Calculated properties

Q: What does ωB97M-V/C-PCM//B3LYP-D4 give for the aqueous cleavage of the Si-O bond of Si(OH)3-OB(OH)2 (a cluster model of borosilicate glass) by water (3 further explicit waters, in pure water, associative path) (remark: this method missed its lab check; in ωB97M-V/SMD it lies below a neighboring minimum, so is no barrier from that side)?
A: The activation free energy from the separated reactants to the first transition state (Si–O bond formation) at 25 °C is 45.0 kJ/mol and the G(TS3, Si-O breaking + H transfer) − G(separated reactants) at 25 °C is 74.2 kJ/mol.

Task: estimate the PBEsol on HSE06 geometries result for an oxygen divacancy (V(O)–V(O)) in monoclinic zirconia (P21/c) (charge +1, spin 1/2, on the O site with 4 Zr at a mean 2.21 Å and the O site with 3 Zr at a mean 2.09 Å, about C1 symmetry, nucleus: Zr with 7 O at 2.05 to 2.28 Å, 6.3 Å from the atom with the most spin).
Answer: ∫(ρ↑ − ρ↓) dV over the atom's Voronoi cell 0.004 electrons

Task: estimate the ωB97M-V//ωB97X-D3(BJ) result for the gas-phase dissociative electron attachment e⁻ + BH2(OMe) → BH2 + OCH3⁻ (remark: not checked against measurements).
Answer: minimum energy thermochemically required for the reaction at 0 K 4.55 eV

Task: estimate the HSE06-D3//r2SCAN+rVV10 result for CNMe adsorbed on hydroxylated α-Al2O3(0001), with 15.3 bridging OH per nm² (intact molecule, surface coverage 0.73 nm^-2) (remark: not checked against measurements).
Answer: adsorption energy (negative if bound) -0.45 eV

Q: What does ωB97M-V//r2SCAN+rVV10 give for the reaction Co(PEt3)2* + 2 Cl* → Co vacancy + CoCl2(PEt3)2(g) at a top Co atom (originally bonded to 5 Cl) on (10-14) surface of CoCl2 (1.49 nm² surface cell) (remark: not checked against measurements; another spin state is close in energy; crowded by its periodic images)?
A: The desorption energy (E_des) of the etch product is 2.39 eV.

Q: What does B2GP-PLYP-D3(BJ)//ωB97X-D3(BJ) give for the gas-phase dissociative electron attachment e⁻ + SnEt4 → SnEt3 + C2H5⁻ (remark: not checked against measurements)?
A: The minimum energy thermochemically required for the reaction at 0 K is 3.07 eV.

Q: What does r2SCAN give for an O atom (bonded to 1 In, 1 Ga and 1 Zn; 3.77 Å from the defect) at an O vacancy (charge +2; the missing O was bonded to 3 In and 1 Ga; nearest metals Ga at 2.1 Å, In at 2.4 Å, In at 2.4 Å, In at 2.6 Å and In at 3.1 Å) in InGaZnO4 (amorphous, low density, 5.53 g/cm³) (remark: such values missed their lab check; a learned potential made the glass)?
A: The C_Q(¹⁷O) is 5.54 MHz and the η (EFG) is 0.69.

Q: What does r2SCAN+rVV10//rev-vdW-DF2 give for copper(I) iodide (P63mc) (remark: not checked against measurements)?
A: The harmonic formation enthalpy at 298 K relative to solid Cu and gaseous I2 at 1 bar is -0.376 eV/atom.

Task: estimate the r2SCAN with HSE06 band edges result for a tungsten interstitial defect (W(i)) in cubic boron nitride (remark: a lower state may be missing; not converged with the cell's size; spin-orbit coupling matters here, and is left out; less sure for a partly filled d or f shell; a charge may not be stable; the host's gap may be too narrow).
Answer: (2-/0) CTL above the VBM 5.56 eV and (2-/0) CTL below the CBM 0.23 eV

Q: What does HSE06 (partly with r2SCAN force constants) + T-matrix and Boltzmann transport give for substitutional hydrogen on the oxygen site (H(O)) in zinc oxide (direction-averaged, defect charge +1, carrier-phonon scattering not included) (remark: the same calculation in r2SCAN missed its lab check on dopants that give free carriers; the defect's scattering is probably a little low; rough, as an atom is too loosely held to be harmonic)?
A: The defect concentration for a 10% reduction in lattice thermal conductivity at room temperature is 7.2e+18 cm⁻³ and the defect concentration for a 50% reduction in lattice thermal conductivity at room temperature is 1.2e+20 cm⁻³.

Task: estimate the RPBE on r2SCAN+rVV10 geometries result for single Sn atom on unsupported graphene with a six-carbon pore, one hexagon in size, whose 6 pore-edge atoms are substituted by N (remark: the same calculation in r2SCAN+rVV10 missed its lab check).
Answer: Eb at the lowest-energy site, relative to the free atom (positive = bound) 3.85 eV and ΔE at the most stable site, relative to an adatom on the defect-free sheet -3.87 eV

Q: What does ωB97M(2)//PBE0-D3(BJ) give for the gas-phase reaction SnMe3(CF3) → SnMe2(CF3) + Me?
A: The BDE_298 is 300.7 kJ/mol.

Task: estimate the RPBE//r2SCAN+rVV10 result for the reaction Hf(acac)2* + 2 F* → Hf vacancy + HfF2(acac)2(g) at a top Hf atom (originally bonded to 6 F) on (100) surface of HfF4 (1.52 nm² surface cell) (remark: not checked against measurements; a state may be metastable).
Answer: desorption energy (E_des) of the etch product -0.02 eV

Q: What does HISS give for nitrogen vacancy near the interface of silicon (001) with Si4O5N2 (a-Si4O5N2 side, 4.1 Å from interface 1, site with 3 Si nearest neighbors) (remark: one site in one model; shallow levels aren't counted; the defect moves or rebonds away from this site; includes a wider rearrangement of the stack)?
A: The stable charge state q for EF = EV (Si) is 1 e and the stable charge state at the Si CBM is -1 e.

Task: estimate the ωB97X-D3(BJ) result for the pre-reaction complex of the gas-phase protolysis Al(CH3)2Cl + N2H4 → Al(NH2NH)(CH3)Cl + CH4 (singlet state).
Answer: relative entropy at 298 K and 1 bar (vs. separated reactants) -162.8 J/(mol K) and net Hirshfeld charge on the first reactant moiety -0.29 e

Task: estimate the non-spin-polarized r2SCAN+rVV10//rev-vdW-DF2 in VASP result for AlCl3(ads) → AlCl2(ads) + Cl(ads) on the Mo(111) surface (remark: the same calculation in rev-vdW-DF2 missed its lab check; these minima needn't be the lowest).
Answer: forward barrier height from the neighboring reactant-side minimum to the saddle point 0.298 eV and reverse Ea from the product-side minimum next to the TS 0.300 eV

Task: estimate the ωB97X-D3(BJ) result for gaseous Co(OMe)⁻ (quartet, anion of: methoxocobalt).
Answer: net Hirshfeld charge on the Co atom -0.49 e, Hirshfeld charge of the OMe group -0.51 e, net Hirshfeld spin population at the Co site 2.89 and Hirshfeld spin population on the methoxy ligand 0.11

Task: estimate the rev-vdW-DF2//r2SCAN+rVV10 result for the etch step *RuOCl2 + *Cl → RuOCl3(g) (the Ru is an adatom, and takes Cl from the terrace) on Ru(0001) with a terrace Cl coverage of 6.0 nm⁻² (1.01 nm² surface cell) (remark: not checked against measurements; the open-shell product is less sure).
Answer: net reaction energy after product desorption 4.11 eV, desorption energy of the gaseous reaction product 3.98 eV and desorption energy of the gas-phase product from its most stable adsorbed configuration found 4.36 eV

Task: estimate the ωB97M-V//ωB97X-D3(BJ) result for the gas-phase dissociation TaCl3(OEt)⁺ → TaCl2(OEt)⁺ + Cl (remark: not checked against measurements).
Answer: dissociation energy (T = 0 K) 4.70 eV

Q: What does ωB97X-D3(BJ) give for gaseous Ir(allyl) (name: (allyl)iridium)?
A: The ZPE correction is 1.931 eV.

Task: estimate the r2SCAN result for Gd,Nb-codoped polar orthorhombic HfO2 (Pca2₁) with 12.5% Gd and 12.5% Nb on the cation sites (unstressed, one Hf24Gd4Nb4O64 SQS, uniform polarization inversion, SA-type oxygen displacement across the cation planes, Pbcm structure on the path) (remark: the same calculation in r2SCAN+rVV10 missed its lab check; real films switch at far lower fields).
Answer: intrinsic coercive field from the maximum slope of the switching path, forward 16.2 MV/cm and backward intrinsic coercive field (maximum-slope estimate from the switching path) 16.6 MV/cm

Task: estimate the ωB97M-V without VV10//ωB97X-D3(BJ) result for gaseous Cu(acac)2 (name: bis(acetylacetonato)copper).
Answer: μ_tot 0.00 D

Q: What does transition-state theory on r2SCAN+rVV10 give for the reaction MoCl5 → MoCl4* + Cl* at a full inhibitor layer of aniline (bound by aniline + OH* → C6H6N* + H2O; 2.7 per nm²), less one molecule per cell, on amorphous MoO3 with 4.1 × 10¹⁴ OH/cm² (model of Mo native oxide) (1.46 nm² surface unit cell, gas-phase pressure of 10 Pa) (remark: not checked against measurements; a structure isn't fully relaxed; from a constrained structure, not a true saddle; one patch of a glass that a learned potential made; with estimated vibrations)?
A: The log10(A / s⁻¹) for the reaction from the adsorbed state at 400 °C is 13.2 and the log10 of the rate constant from the adsorbed state in s⁻¹ at 400 °C is 4.0.

Q: What does B2GP-PLYP-D3(BJ)//ωB97X-D3(BJ) give for the gas-phase dissociative electron attachment e⁻ + ZrCl(OEt) → ZrCl⁻ + OEt (remark: not checked against measurements; a ground state's spin is unsure; spin-contaminated; a structure keeps a stray imaginary mode)?
A: The minimum energy thermochemically required for the reaction at 0 K is 4.32 eV.

Q: What does HSE06 give for Mg on Si's site in beta-Si3N4 (P63/m) (charge -1, spin 1/2, about Cs symmetry, nucleus: Si with 4 N at 1.73 Å, 4.17 Å from the atom with the most spin, mean of 2 alike) (remark: the isotropic part lacks core polarization)?
A: The isotropic HFCC of ²⁹Si is 0.97 MHz and the ²⁹Si anisotropic hyperfine parameter b (with A∥ = a + 2b) is -0.23 MHz.

Q: What does r2SCAN+rVV10 give for 3-hexyne adsorbed on bare θ-TaN(0001), ending in Ta (intact molecule, surface coverage 1.12 nm^-2) (remark: the surface is metastable, as it has a lower form)?
A: The shortest bond from adsorbate C to surface Ta is 2.25 Å, the shortest bond from adsorbate H to surface Ta is 2.25 Å, the largest C-C bond length change upon adsorption is 0.227 Å and the largest-magnitude change in C-H bond length on adsorption (signed) is 0.039 Å.

Q: What does r2SCAN-D4//ωB97X-D3(BJ) give for the SbF + Br⁺ + 2e⁻ channel in the electron ionization of gas-phase SbFBr (remark: not checked against measurements)?
A: The minimum energy thermochemically required for the reaction at 0 K is 14.71 eV.

Q: What does HSE06 on r2SCAN+rVV10 geometries give for non-polar orthorhombic (Pbcn) HfO2 with Al on 3.12% of the cation sites and Ta on 3.12% of the cation sites (stress-free, one quasi-random Hf30AlTaO64 cell) (remark: not checked against measurements)?
A: The ΔE relative to the polar Pca2_1 phase is -25.0 meV per formula unit.

Q: What does r2SCAN+rVV10 give for AlN in the flat-layer P6_3/mmc-type hexagonal structure (planarity imposed), 16.7% of cation sites occupied by Lu (0% biaxial strain relative to the wurtzite phase's (0001) plane, one Al40Lu8N48 SQS cell) (remark: not checked against measurements)?
A: The energy above the wurtzite film is 381.4 meV per formula unit.

Q: What does PBE0-D3(BJ)//ωB97X-D3(BJ) give for the product complex of the gas-phase ligand exchange WOCl4 + Al(N(CH3)2)3 → WO(N(CH3)2)Cl3 + Al(N(CH3)2)2Cl (singlet state) (remark: not checked against measurements)?
A: The relative enthalpy ΔH at 298 K (isolated reactants taken as zero) is -179.2 kJ/mol.

Q: What does r2SCAN give for Mg dissolved interstitially in low-k organosilicate glass (SiCOH) with two CH3 groups for every three Si (for q = 0, averaged over cells with only the lowest-energy site of each counted) (remark: the glass is a bond-switching model)?
A: The atoms-in-molecules (AIM) charge on Mg is 1.70 e and the total magnetization is 0 Bohr magnetons.

Q: What does HSE06 ΔSCF on r2SCAN+rVV10 geometries give for an O atom (in ClMoO2; bonded to Mo; one of 2 alike) of the adsorbed product of the step N-H* + MoO2Cl2 → N-MoO2Cl* + HCl on NH2- and H-passivated Si(100)-2×1 (one of each per dimer, NH2 lining one side of the row and H the other) (at a coverage of 0.85/nm²) (remark: its lab check passed, but had no case like this; the product may have lower forms; less sure, as electrons probably drifted into a level that the hole pulls down)?
A: The O 1s binding energy (referenced to the vacuum level of the adsorbate-free surface, calibrated to one measured line) is 535.10 eV.